Calculated properties

| crystal | symmetry | system | theory | remark | result |
|---|---|---|---|---|---|
| amorphous In-Ga-Zn oxide (In:Ga:Zn = 2:1:3) | - | O atom (bonded to 3 In; 3.21 Å from the defect) at an O vacancy (charge 0; the missing O was bonded to 2 In and 2 Zn; nearest metals In at 1.6 Å, Zn at 1.8 Å, In at 2.3 Å, Zn at 2.5 Å and Zn at 3.4 Å) | LAK on r2SCAN geometries | such values missed their lab check; a learned potential made the glass | quadrupole coupling C_Q of ¹⁷O 4.19 MHz |
| GaN | - | Zn(Ga)–Zn(Ga) complex, charge 0, spin 1, about Cs symmetry, nucleus: Ga with 4 N at 1.92 to 1.97 Å, 3.3 Å from the atom with the most spin | HSE06 hybrid DFT | probably depends on the cell's size; the isotropic part lacks core polarization | principal ⁶⁹Ga hyperfine value (smallest in size) -18.1 MHz; principal ⁶⁹Ga hyperfine value (middle in size) -19.5 MHz; principal ⁶⁹Ga hyperfine value (largest in size) -20.4 MHz |
| OH/NH-terminated β-Si₃N₄(0001) with 6.0 OH nm⁻² and 6.0 NH nm⁻² | - | Ti atom (in C8H25N4Ti; bonded to 4 N, and to O of the surface) of reacted Ti(NMe2)4 (turned into C8H25N4Ti (with H from the slab, on O)), coverage 0.67 per nm² | r2SCAN+rVV10 | the surface is metastable, as it has a lower form; other products may be lower | shortest bond length Ti-N 1.89 Å; longest bond length Ti-N 2.23 Å; bond length Ti-O (to the surface) 2.10 Å; height above the adsorbate-free surface's top heavy atom 2.1 Å |
| the second intermediate in the aqueous cleavage of the Si-O bond of Si(CH3)(OH)2-OSi(OH)3 (a cluster model of a low-k organosilicate) by H3PO4 with H3O⁺ | - | 3 further explicit waters, etchant at 1 mol/L, its parts already together, associative path; at this point: adduct | ωB97M-V/SMD//B3LYP-D4 | - | Si-O Wiberg bond order (bond to the leaving group) 0.36; intrinsic atomic orbital charge on the central Si 1.79 e; intrinsic atomic orbital charge on the leaving O -0.86 e |
| MoN | Pnma | Au migration by the interstitial mechanism, axes b < c < a | r2SCAN meta-GGA | - | Bader charge of Au (at the transition state) -0.27 e; magnetic moment of Au (at the transition state) 0 μB; relaxation volume (at the transition state) 29.2 Å³; shortest Au-N distance (at the transition state) 1.95 Å; shortest Au-Mo distance (at the transition state) 2.35 Å |
| Pca2_1 ZrO₂ (001) slab in vacuum (6 cation layers) | - | polar axis c, 1×2 cell, with 2 × (OH⁻ added on the positive face and H⁺ added on the negative face), doped with 2 Sc for Zr and 1 O vacancy per 53 Å² cell, dopants in the middle layers | r2SCAN+rVV10 | not checked against measurements; the doped film is only metastable; includes a lasting rearrangement of the host; includes a rearrangement of a face; sensitive to the arrangement of H; its sign can depend on which middle layer the dopants took | change on doping in the vacuum-level step (polarization's positive face minus polarization's negative face) -1.37 eV |
| a-InGaO (In:Ga = 2:1) | - | O atom (neighbours Ga at 1.90 Å (which has 5 O), Ga at 2.01 Å (5 O), In at 2.10 Å (6 O), In at 2.33 Å (6 O)), defect-free, quenched sample 8 | HSE06 ΔSCF on r2SCAN geometries | not checked against measurements; a learned potential made the glass | core-level O 1s binding-energy shift (relative to its element's mean in the defect-free film) 0.40 eV |
| HCOOH* → HCO* + OH* on C₆H₆-precovered Mo(321) (1.2 C₆H₆/nm²) | - | 1.67 nm² cell | harmonic transition-state theory on rev-vdW-DF2 | this method missed its lab check on clean surfaces' barriers; any barrier to entering the layer is left out | log10 of the reaction probability per collision from the gas (300 °C, if the layer doesn't block it) 0.0 |
| aminated monoclinic HfO2(001), with 3.8 bridging NH2 and 3.8 bridging OH per nm² | - | band of the wag of NH2 bonded to two Hf (2 modes per cell) at the reacting site after the step N-H* + HfCl4 → N-HfCl3* + HCl, 1.1 nm² cell | r2SCAN+rVV10 | not checked against measurements; the product may have lower forms | infrared intensity (per cell, field normal to the surface) 10 km/mol |
| the gas-phase protolysis WOF4 + CH3SH → WO(CH3S)F3 + HF | - | - | PBE0-D3(BJ)//ωB97X-D3(BJ) | the same calculation in ωB97M-V missed its lab check on transition metals' reaction enthalpies | reaction enthalpy at 298 K 43.0 kJ/mol |
| single Pt atom adsorbed at an A-type, square-microfaceted step of Ru(0001) | - | - | transition-state theory on PBEsol | the same calculation in r2SCAN+rVV10 missed its lab check on barriers | rate per path of hopping on the terrace (25 °C) 7.6e+06 s⁻¹; rate per path of hopping on the terrace (100 °C) 9.4e+07 s⁻¹; rate per path of hopping on the terrace (250 °C) 1.6e+09 s⁻¹; rate per path of hopping on the terrace (400 °C) 8e+09 s⁻¹ |
| Ni adatom on Ir(110) | - | - | transition-state theory on PBEsol | the same calculation in r2SCAN+rVV10 missed its lab check on barriers | rate per path of hopping in the second easiest direction (25 °C) 2e-12 s⁻¹; rate per path of hopping in the second easiest direction (100 °C) 1.4e-07 s⁻¹; rate per path of hopping in the second easiest direction (250 °C) 0.043 s⁻¹; rate per path of hopping in the second easiest direction (400 °C) 48 s⁻¹ |
| H-covered Si₀.₅Ge₀.₅(100) surface (2×1, 1 H on each dimer atom) | - | etch step (*Ge)2(*SiH)Ge• + CHF3(g) → (*Ge)2(*SiH)GeF + CHF2(g) (the dangling bond taking F from CHF3), 1.22 nm² cell | r2SCAN+rVV10 | its k-points omit Γ, so the gap may be too wide; one random arrangement of the alloy | lowest unoccupied level of the slab (after the step, with any gaseous product gone, relative to vacuum) -3.73 eV |
| α-cristobalite SiO₂(101) surface with 2.4 OSi(CH3)3 and 2.4 OH groups per nm² | - | surface Si atom (bonded to O and 2 C, and to C of the adsorbate; 1.4 Å below the adsorbate-free surface's top heavy atom) beside reacted CH2 (turned into C2H5 (with CH3 from the slab, on Si)), coverage 0.61 per nm² | r2SCAN on r2SCAN+rVV10 geometries | one of several forms of this termination; other products may be lower | Bader charge of Si (ground state) 2.89 e; Bader charge of Si (with the core hole, counting its charge) 2.11 e |
| AlHF(ads) → AlF(ads) + H(ads) on Al-terminated NiAl(100) | - | - | RPBE//rev-vdW-DF2 | - | activation barrier from the adsorbed reactant 0.35 eV |
| bilayer of H-WSeTe (Se-W-Te from the bottom) in AbA CaC stacking | - | sites lettered from the bottom, anions in capitals | HSE06-D3(BJ) on r2SCAN+rVV10 geometries | not checked against measurements | electrostatic potential step (vacuum above minus below) 1491.7 mV |